First-principles data

Nb2N (diniobium nitride) [P-31m], Na_Nb defect by r²SCAN (remark: not checked against measurements) => Na impurity formation energy, referenced to bulk Na and bulk Nb 2.50 eV
Ta2C [P-3m1], Ca on Ta's site by RPBE on r2SCAN geometries (remark: not checked against measurements) => Ca impurity formation energy, referenced to bulk Ca and bulk Ta 3.56 eV
non-crystalline GeSe2, one Ne atom, lowest-energy interstitial site of one cell, centre 3.45 Å from the nearest pristine host atom, shortest contact with the host Ne···Se 3.50 Å by r2SCAN on r2SCAN+rVV10 geometries (remark: not checked against measurements; a learned potential made the glass) => E(host + dissolved gas) − E(host) − E(free gas) -0.04 eV
additional nickel atom in the amorphous Nb2O5 matrix, q = 0, average of the lowest-energy sites of the cells by PBEsol on r2SCAN geometries (remark: not checked against measurements; a learned potential made the glass; charge or spin leaves the guest in some cells; an electronic state is unsure; this method may prefer other sites) => dissolution energy relative to bulk Ni 1.39 eV, solution energy relative to an isolated Ni atom -4.07 eV